DFT results

MVS gives Ir substituting for Si in Fe5Si3 (space group P63/mcm) (1 in 12) (remark: doubtful: the cells may differ in a second way, such as a distortion that only some of them made, so their differences needn't come from the stated change) a density of states within about 0.4 eV of the Fermi level of 0.663 states/eV per atom, a spin polarisation near the Fermi level of -58.38 %, a net spin moment of the cell of 47.11 μB and a largest spin moment on one atom of 2.982 μB.
MACE-MPA-0 (machine-learned potential) gives triclinic MoW2FeS4 (space group P-1) a bulk modulus of 93 GPa.
DFT (PBEsol) predicts that Au2CuSn (space group R3m) has a density of states within about 0.4 eV of the Fermi level of 0.348 states/eV per atom, a shear modulus (Hill average) of 11.14 GPa, a Young's modulus (Hill average) of 32.32 GPa, an elastic constant C11 of 141.2 GPa, an elastic constant C12 of 108.5 GPa and an elastic constant C13 of 94.47 GPa.
r2SCAN meta-GGA predicts that the (100) surface of monoclinic VAlO3 (space group P21/m) (4.9 Å film) (remark: not the ground state) has a net magnetic moment of 0.4 μB/atom.
r2SCAN meta-GGA gives a V_{Ir}× center (site 1 of 4) in tetragonal ScTi2Ir9 (space group P4/mmm) (48-atom cell, from the pure elements) a formation energy of 2.4 eV.
HSE06 hybrid DFT predicts that a Fe_{Si} center in hexagonal Ti5Si3 (pentatitanium trisilicide) (space group P63/mcm) (1 in 12) has a density of states within about 0.4 eV of the Fermi level of 0.475 states/eV per atom.
r2SCAN meta-GGA gives a V_{Rb}× center in rhombohedral RbMg4Sb3 (space group R-3m) (32-atom cell) a mean outward shift of the defect site's first shell of neighbours of 0.000 Å and a largest shift of a host atom of 0.068 Å.
r2SCAN meta-GGA predicts that a Sn_{Al} center (6-fold site) in monoclinic CaAl2SiO6 (space group Cc) (1 in 8) has a substitution energy of 6.0 eV.
DFT (PBEsol) gives the (11-20) surface of rhombohedral ordered Sn0.2Ge0.8S0.2Se0.8 (space group R3m) (7.9 Å film) an ionization energy of 4.9 eV.
DFT (PBEsol) predicts that the (10-10) surface of hexagonal Sc3CoAl3Sn2 (space group P-62m) (18.0 Å film) has a surface energy of 1.2 J/m2.
HSE06 hybrid DFT gives the (0001) surface of hexagonal TaSn2 (space group P6422) (7.4 Å film) a calculated band gap of 0.0 eV.
r2SCAN meta-GGA predicts that the (100) surface of tetragonal EuFCl (space group P4/nmm) (10.1 Å film) has an ionization energy of 2.1 eV.